{"compound": "CeTiN2", "space_group": "R-3m", "method": "r²SCAN+DMFT at 600 K with no U on the anions and no 4f levels on trivalent Ce", "α(5000 nm) from DMFT [per μm]": 55.1, "DMFT-calculated visible light transmission (VLT) through a 10 nm metal layer [%]": 63, "energy gap of the paramagnetic phase in the DMFT optical-response calculation [eV]": 0.0, "DMFT optical conductivity integrated up to 0.5 eV, normalized to the band-structure value [%]": 99, "reflectivity at 5000 nm (DMFT) [%]": 96, "solar absorptance αs of a planar surface (DMFT) [%]": 48}